First-principles data

- ScCo2Si2 in I4/mmm: DFT (r2SCAN) resistivity at 300 K (a) 19 μΩ cm, resistivity at 300 K (c) 9.1 μΩ cm
- Sc₄Bi₃Te in Cmmm: DFT (r2SCAN) resistivity at 300 K (a) 26 μΩ cm, resistivity at 300 K (b) 24 μΩ cm, resistivity at 300 K (c) 26 μΩ cm
- HfSiSe in P4/nmm: DFT (r2SCAN) resistivity at 300 K (a) 10 μΩ cm, resistivity at 300 K (c) 110 μΩ cm
- CoPt in Pmma: DFT (PBEsol) resistivity at 300 K (a) 5.5 μΩ cm, resistivity at 300 K (b) 5.4 μΩ cm, resistivity at 300 K (c) 5.0 μΩ cm [measured: CoPt (P4/mmm): resistivity 28 μΩ cm (equiatomic permanent-magnet alloy); CoPt (ordered face-centred tetragonal, P4/mmm): resistivity 27 μΩ cm (slowly cooled, 23 wt% Co, approximate value)]
- MgRh₄Zn₂Ge in P4/mmm: DFT (r2SCAN) resistivity at 300 K (a) 4.2 μΩ cm, resistivity at 300 K (c) 4.7 μΩ cm
- Y₃Ir₂In₃ in P6̄2m: DFT (r2SCAN) resistivity at 300 K (a) 59 μΩ cm, resistivity at 300 K (c) 46 μΩ cm
- LaFeCoC₂ in I4̄m2: DFT (r2SCAN) resistivity at 300 K (a) 20 μΩ cm, resistivity at 300 K (c) 16 μΩ cm
- Bi₂AsTe in R3̄m: PBEsol + SOC resistivity at 300 K (a) 25 μΩ cm, resistivity at 300 K (c) 38 μΩ cm
- Sc₃PtZn₂ in P3̄m1: DFT (r2SCAN) resistivity at 300 K (a) 37 μΩ cm, resistivity at 300 K (c) 52 μΩ cm
- Hf₂V₃Ni in R3̄m: PBEsol + SOC resistivity at 300 K (a) 56 μΩ cm, resistivity at 300 K (c) 110 μΩ cm
- YCoAl₂ in Cmcm: DFT (r2SCAN) resistivity at 300 K (a) 26 μΩ cm, resistivity at 300 K (b) 65 μΩ cm, resistivity at 300 K (c) 34 μΩ cm
- Pd₂In in Pnma: DFT (r2SCAN) resistivity at 300 K (a) 23 μΩ cm, resistivity at 300 K (b) 10 μΩ cm, resistivity at 300 K (c) 7.3 μΩ cm